{"formula": "gallium vacancy near the interface of an Al2O3 layer on the Ga-terminated GaAs(001) surface", "case": "interface 1 (Al2O3 on the upper cation-terminated (001) face of GaAs), 0.8 Å into GaAs, bonded to 2 As + 2 O", "xc": "HISS", "remark": "one site in one model; shallow levels aren't counted; includes a wider rearrangement of the stack", "stable charge state q at E_F = E_V (GaAs) [e]": 1, "thermodynamically stable charge state at E_F = E_CBM in GaAs [e]": -3}